First-principles data

Compound  Space group  System  lab value  Method  Remark  Result
NiTaF6  No. 123  P4/mmm-ordered, unlike-pair fraction 33%  -  PBEsol  -  ρ_calc 4.610 g/cm3; mean distance to the closest neighbouring atom 1.953 Å
Mn2Ga2S5  No. 194  -  Mn2Ga2S5 (trigonal, P-3m1): density = 3.73 g/cm³  r²SCAN+rVV10  not the ground state  ρ_calc 3.788 g/cm3; mean distance to the closest neighbouring atom 2.344 Å; unit-cell parameter a 3.679 Å; c 30.65 Å; average nearest-neighbor distance at the 7-coordinate Mn site 2.644 Å
CoPd3  No. 194  -  -  r²SCAN  -  ρ_calc 11.08 g/cm3; mean distance to the closest neighbouring atom 2.677 Å; unit-cell parameter a 5.417 Å; c 4.459 Å; average nearest-neighbor distance at the 12-coordinate Co site 2.709 Å
Ce2CuRh5B2  I4/mmm  -  -  PBEsol  -  ρ_calc 10.03 g/cm3; mean distance to the closest neighbouring atom 2.249 Å; unit-cell parameter a 5.921 Å; c 8.313 Å; average nearest-neighbor distance at the 2-coordinate Cu site 2.027 Å
ZrRhAs  No. 129  -  -  r²SCAN  -  ρ_calc 7.457 g/cm3; mean distance to the closest neighbouring atom 2.698 Å; unit-cell parameter a 4.629 Å; c 5.592 Å; average nearest-neighbor distance at the 8-coordinate Rh site 2.704 Å
Cu2ZnVS4  No. 121  -  -  r²SCAN  -  ρ_calc 4.186 g/cm3; mean distance to the closest neighbouring atom 2.269 Å; unit-cell parameter a 5.318 Å; c 10.43 Å; average nearest-neighbor distance at the 4-coordinate V site 2.250 Å
Sr4As2O  No. 107  -  -  PBEsol  -  ρ_calc 4.560 g/cm3; mean distance to the closest neighbouring atom 2.718 Å; unit-cell parameter a 4.817 Å; c 16.20 Å; average distance from the Sr site to its first coordination shell 2.542 Å
FrKGaAgCl6  No. 216  -  -  HSE06  -  ρ_calc 3.967 g/cm3; mean distance to the closest neighbouring atom 2.677 Å; unit-cell parameter a 10.30 Å; average nearest-neighbor distance at the 6-coordinate Ga site 2.389 Å
Be8HfSc3  Fmmm  -  -  r²SCAN  -  ρ_calc 3.917 g/cm3; mean distance to the closest neighbouring atom 2.376 Å; unit-cell parameter a 6.293 Å; b-axis lattice constant 7.747 Å; c 13.41 Å; average nearest-neighbor distance at the 12-coordinate Sc site 2.745 Å
RbNa2Au3BiAs  No. 160  -  -  HSE06  -  ρ_calc 7.731 g/cm3; mean distance to the closest neighbouring atom 2.893 Å; unit-cell parameter a 5.961 Å; c 21.07 Å; average nearest-neighbor distance at the 3-coordinate As site 2.518 Å
Cu2Al2SiGeSe8  No. 5  -  -  r²SCAN  -  ρ_calc 4.609 g/cm3; mean distance to the closest neighbouring atom 2.357 Å; unit-cell parameter a 7.942 Å; b-axis lattice constant 10.44 Å; c 7.941 Å; lattice angle β of the conventional cell 90.00 deg
Rh4Au2Ni5  No. 2  -  -  PBEsol  -  ρ_calc 12.92 g/cm3; mean distance to the closest neighbouring atom 2.557 Å; unit-cell parameter a 4.557 Å; b-axis lattice constant 5.833 Å; c 5.873 Å; average nearest-neighbor distance at the 12-coordinate Au site 2.652 Å